First-principles data

OZn, point defect Os(Zn), charge +1, spin 3/2, about Cs symmetry, nucleus: Zn with 4 O at 1.95 Å, 3.47 Å from the atom with the most spin, mean of 2 alike; r2SCAN on HSE06 geometries (remark: the ground state is unsure; the isotropic part lacks core polarization); ⁶⁷Zn Fermi contact parameter a 7.39 MHz; ⁶⁷Zn anisotropic hyperfine constant b (A∥ = a + 2b) 0.58 MHz
alpha-Al2O3 (space group R-3c), N(O)-Zn(Al), charge +1, spin 1/2, about C1 symmetry, nucleus: Zn with 4 O at 1.84 to 2.01 Å and 1 N at 2.22 Å, part of the defect, 2.22 Å from the atom with the most spin; r2SCAN on HSE06 geometries (remark: this charge is never the stable one; the isotropic part lacks core polarization); ⁶⁷Zn Fermi contact parameter a -16.4 MHz; ⁶⁷Zn anisotropic hyperfine constant b (A∥ = a + 2b) -3.81 MHz
AlN, Hf(Al)-Zn(Al), charge -1, spin 1/2, about Cs symmetry, nucleus: Zn with 4 N at 2.00 to 2.05 Å, part of the defect, 3.05 Å from the atom with the most spin; DD-PBE0 on HSE06 geometries (remark: the isotropic part lacks core polarization); ⁶⁷Zn Fermi contact parameter a -0.15 MHz; ⁶⁷Zn anisotropic hyperfine constant b (A∥ = a + 2b) 0.07 MHz
bixbyite In2O3, Zn(In)-Zn(In), charge -1, spin 1/2, on the In site with 6 O at a mean 2.18 Å and the In site with 6 O at a mean 2.19 Å, about C1 symmetry, nucleus: Zn with 5 O at 2.05 to 2.16 Å, part of the defect, 2.58 Å from the atom with the most spin; r2SCAN on HSE06 geometries (remark: this charge is never the stable one; the isotropic part lacks core polarization); ⁶⁷Zn Fermi contact parameter a -16.1 MHz; ⁶⁷Zn anisotropic hyperfine constant b (A∥ = a + 2b) 2.00 MHz